Computed values

- Heusler MnNi2Sn: DFT (LDA) total magnetic moment per atom 0.94 Bohr magnetons per atom [observed: saturation moment per atom = 1.05 μB (L21, spontaneous magnetisation at 4.2 or 5 K)]
- orthorhombic CoNiPt2 (1 1 0) surface in Pmmm, t_film = 4.3 Å: DFT-PBEsol total magnetic moment per atom 0.92 Bohr magnetons per atom
- CoCu in P-6m2, (11-20) surface, 3.7 Å film: WC total magnetic moment per atom 0.91 Bohr magnetons per atom
- bcc Fe in Im-3m, (111) surface, 7.2 Å film: DFT-PBEsol (remark: doubtful) total magnetic moment per atom 2.46 Bohr magnetons per atom
- FeNi2 in I4/mmm, (110) surface, 8.9 Å film: DFT (LDA) total magnetic moment per atom 1.35 Bohr magnetons per atom
- Ge2MoSiO6, sheet: DFT-PBE total magnetic moment per atom 0.20 Bohr magnetons per atom
- In, (001) film, about 7 Å thick, with Ni for the outermost In: DFT-PBEsol total magnetic moment per atom 0.16 Bohr magnetons per atom
- tetragonal CO2V2 in I-4m2, two-dimensional structure, 1-layer: PBE+D3(BJ) total magnetic moment per atom 0.16 Bohr magnetons per atom